VTaN2 (space group P3), neutral vanadium vacancy defect (site 2 of 3), 36-atom cell | TPSS | density of states within about 0.4 eV of the Fermi level: 0.286 states/eV per atom
ordoñezite (ZnSb2O6), (001) surface, 14.0 Å film | PBEsol | electron affinity: 6.45 eV
Ga7AsP3Sb3 (space group R3) | PBEsol | mean electron effective mass: 0.03 electron masses
AgPS3 (space group C2/m), (110) surface, 11.3 Å film | vdW-DF-cx | electron affinity: 4.07 eV
eskolaite (Cr2O3) | rSCAN | largest spin moment on one atom: 2.740 μB [experiment: ordered moment 2.76 μB (for Cr, extrapolated to 0 K)]
ZrAs2 (space group Pnma), (001) surface, 18.2 Å film | PET-OMat-S (machine-learned potential) | surface energy: 1.17 J/m²
Pb2SSe (space group P4/mmm), (110) surface, 12.0 Å film | MS2 | electron affinity: 3.20 eV
GeHf2SnSi2N8 (space group Pm) | PBE | energy of mixing from GeSn3Si2N8 and GeHf3Si2N8 in the Pm structure: -4.394 meV/atom
InP, (110) film, about 10 Å thick, with Sb for the outermost P | HSE06@PBE | ionization potential: 4.55 eV
Co2PAs (space group Pmn21) | SevenNet-l3i5 (machine-learned potential) (remark: without LO-TO splitting) | highest zone-center phonon frequency: 346 cm⁻¹
Al2Ga2InP5 (space group Imm2), (100) surface, 7.8 Å film | LDA | electron affinity: 4.48 eV
CdNaSb (space group Pnma), (010) surface, 11.8 Å film | MACE-MPA-0 (machine-learned potential) | surface energy: 0.40 J/m²
WNbS2Se2 (space group P-6m2), neutral tungsten vacancy defect, 24-atom cell | r2SCAN | density of states within about 0.4 eV of the Fermi level: 0.681 states/eV per atom
PbHfSr2O6 (space group P4/mmm) | PBEsol | mean electronic relative permittivity: 4.820
SnZn2Mg2SiO8 (space group Imm2) | r²SCAN+D3(BJ)-ATM | static dielectric constant: 11.7
GeSi9 (space group R3m), neutral silicon-on-germanium antisite defect, 40-atom cell | GLLB-SC | computed widest gap near the Fermi level: 1.009 eV | computed gap between filled and empty levels: 1.009 eV
Re3Se4Cl (space group P-1), 2D sheet, 2 layers | PBE+D3(BJ) | mean distance to the nearest neighbour: 2.483 Å | height between the outermost atoms: 16.02 Å | mean spacing of the layers: 8.053 Å
Co2FeSe4 (space group C2/m), (001) surface, 10.7 Å film | PBE | work function: 4.91 eV
Fe2BaS3 (space group Cmcm), (110) surface, 13.6 Å film | PBE (remark: doubtful) | surface energy: 0.33 J/m²
TiGeO4 (space group Pmn21), (100) surface, 7.3 Å film | LDA+U (remark: doubtful: it includes the strain energy of another functional's geometry) | surface energy: 2.36 J/m²
InAlPAs (space group R3m), neutral As-on-In antisite, 28-atom cell | HSE06@PBE | computed widest gap near the Fermi level: 0.983 eV | computed gap between filled and empty levels: 0.983 eV
Te4Se5 (space group P1) | PBE | formation energy: -0.01 eV per atom
ZnSiN2 (space group R3m), (11-20) surface, 9.3 Å film | PBE | surface energy: 0.92 J/m²
Si2N2O (space group Cmc21), (110) surface, 18.9 Å film | HSE06@PBE | ionization potential: 7.67 eV
W2SSe3 (space group C2/m), sheet, 2 layers | HSE06@PBE | ionization potential: 4.98 eV
Cd2I2BrCl, 2D sheet | PBE0@PBE | electron affinity: 3.21 eV
NiAuCu2In2 (space group P3m1) | PBEsol | volume: 15.0 Å³ per atom
NbHfC2 (space group Pmmn) | optB88-vdW | density of states within about 0.4 eV of the Fermi level: 0.292 states/eV per atom
CuBa2O3 (space group Immm), (010) surface, 8.2 Å film | PBE | electron affinity: 2.36 eV
corundum-type In2O3 (space group R-3c) | PBE (remark: doubtful: it includes the strain energy of another functional's geometry) | formation energy: -1.54 eV per atom [experiment: formation enthalpy -925.92 kJ/mol (α, 298 K)]
rock-salt LaP (space group Fm-3m) | PBEsol (remark: doubtful: it includes the strain energy of another functional's geometry) | formation energy: -1.56 eV per atom [experiment: formation enthalpy -72.2 kcal/mol, or -1.57 eV/atom (NaCl type)]
zinc-blende ZnS (space group F-43m), neutral Cu interstitial, 32-atom cell, Zn-rich | r²SCAN+rVV10 (remark: doubtful: it includes the strain energy of another functional's geometry) | formation energy: 3.09 eV